DFT results

bcc W by HSE06 hybrid DFT → calculated electronic band gap 0.00 eV; vs measured: band gap = 0 eV (a metal, no gap)
orthorhombic TiMo7 (space group Cmmm), -3% equibiaxial strain in (100) by TPSS → density of electronic states g(E) within roughly 0.2 eV on either side of the Fermi level 0.693 states/eV per atom
PtNi3 (space group I4/mmm), no spin by PBEsol+SOC → calculated electronic band gap 0.00 eV
orthorhombic ordered CdPbSSe0.5Te0.5 (space group Amm2) by r2SCAN meta-GGA → calculated electronic band gap 1.05 eV
tetragonal Hf2CrPt (space group P4/mmm) by r2SCAN+rVV10 → net spin moment 0.20 μB per atom
rhombohedral ZnTiCl6 (space group R-3) by PET-MAD-S 1.6 (machine-learned potential) → lowest optical phonon frequency at Γ (imaginary shown as negative) 27.20 cm^-1
Sc4AlSiNO8 (space group P21/c) by MACE-MPA-0 (machine-learned potential) → lowest optical phonon frequency at Γ (imaginary shown as negative) 77.97 cm^-1
tetragonal Sb2O2Te (space group I4/mmm) by SCAN+rVV10 → density of electronic states g(E) within roughly 0.2 eV on either side of the Fermi level 0.088 states/eV per atom
orthorhombic MnFe3Co3 (space group Fmm2) by r2SCAN+rVV10 (remark: doubtful: it includes the strain energy of another functional's geometry) → ΔE_f -0.07 eV/atom
trigonal WMo2S2Te4 (space group P3m1), uniaxial strain ε = -1% along [11-20] by r2SCAN+D3(BJ) → cell volume per atom 23.1 Å^3/atom
rhombohedral CsNa2Au3Sb2 (space group R-3m) by GGA-PBEsol → bulk elastic modulus 26 GPa
monoclinic Na2AuBi3ZrS8 (space group C2/m) by r2SCAN meta-GGA → cell volume per atom 24.5 Å^3/atom
trigonal Cs2LiCrH6 (space group P-3m1), AFM stacking of FM (10-10) layers by SOGGA → cell volume per atom 16.1 Å^3/atom
monoclinic ordered YGa0.5Al0.5N2 (space group C2/m) by GGA-PBEsol → shear modulus (VRH average) 75.69 GPa, aggregate Young's modulus Y (VRH) 200.8 GPa, Poisson's ratio (Hill) 0.326, polycrystalline P-wave velocity 7.025 km s⁻¹, S-wave velocity of the polycrystalline material 3.568 km s⁻¹
hexagonal Kr (space group P63/mmc), at 2 GPa by DFT-LDA → m_e* 0.35 m0; vs measured: Kr (solid, Fm-3m) at ambient pressure: electron mass = 0.5 m_e (from Wannier series of methyl iodide impurity, impurity absorption spectra)
triclinic C4H5BrClN3 (space group P-1), +3% equibiaxial strain in (001) by rVV10 → calculated electronic band gap 2.33 eV
rhombohedral ZrNb2SiC4 (space group R3m) by PET-OMat-S (machine-learned potential) → lowest optical phonon frequency at Γ (imaginary shown as negative) 46.86 cm^-1
Ti2CoPt2CuAl2 (space group P-4m2) by PET-OMat-S (machine-learned potential) (remark: not the ground state) → bulk elastic modulus 165 GPa
Zr2NbMoS8 (space group Imm2) by HSE06+D3(BJ) → calculated electronic band gap 0.00 eV
rhombohedral Hf3Co8Cu (space group R3m) by rMS-RPBEl → calculated electronic band gap 0.00 eV
monoclinic Sr2GeO2Te2 (space group C2/m), at 6 GPa by HSE06 hybrid DFT → cell volume per atom 21.0 Å^3/atom
monoclinic Pt2CuAl (space group P2/m), uniaxial strain ε = +2% along [001] by r2SCAN meta-GGA → density of electronic states g(E) within roughly 0.2 eV on either side of the Fermi level 0.447 states/eV per atom, mean magnitude of the group velocity on the Fermi surface 5.536 10⁵ m/s, energy relative to the unstrained structure 2.153 meV/atom, stress along the uniaxial loading direction (positive for tension) 2.603 GPa
monoclinic Ti7C2N5 (space group C2/m) by GFN1-xTB (tight binding) → cell volume per atom 9.4 Å^3/atom
Zr3TaC2 (space group Pm) by GGA-PBEsol → density of electronic states g(E) within roughly 0.4 eV on either side of the Fermi level 0.754 states/eV per atom
tetragonal ordered Pb3Si0.5Ge0.5O (space group P4/mmm) by HSE06 hybrid DFT (remark: without LO-TO splitting) → maximum zone-center phonon frequency (no LO-TO splitting) 361 cm^-1
FePt6Ni (space group P4/mmm), +2% biaxial strain in the (001) plane by PBEsol+SOC → density of electronic states g(E) within roughly 0.2 eV on either side of the Fermi level 1.182 states/eV per atom, max. atomic spin moment m_s 3.127 μB, maximum absolute local orbital moment 0.092 μB
TiTaRu3Al3 (space group Pmm2) by SCAN → density of electronic states g(E) within roughly 0.2 eV on either side of the Fermi level 0.621 states/eV per atom
MgMnRu2 (space group R-3m), +3% biaxial strain in the (0001) plane, other dimensions held by GGA-PBEsol → density of electronic states g(E) within roughly 0.4 eV on either side of the Fermi level 1.149 states/eV per atom, max. atomic spin moment m_s 2.580 μB, energy relative to the unstrained structure 30.92 meV/atom, average in-plane normal stress (+ tensile, − compressive) 11.54 GPa
Zr2CoPtCu2In2 (space group P-4m2), on the lattice of Zr2CoPtCu2Al2 by MACE-MPA-0 (machine-learned potential) → shear modulus (VRH average) 58.62 GPa, aggregate Young's modulus Y (VRH) 162.4 GPa, C11 344.9 GPa, C12 135.1 GPa, C13 225.1 GPa, C33 265.8 GPa
Nb2CSTe (space group P3m1) by r2SCAN+D3(BJ) → calculated electronic band gap 0.00 eV
monoclinic ZrTi2GeO8 (space group Cm) by rigid-ion Morse (force field) → cell volume per atom 11.9 Å^3/atom
tetragonal Sc3CuO (space group P4/mbm) by MACE-MPA-0 (machine-learned potential) → bulk elastic modulus 99 GPa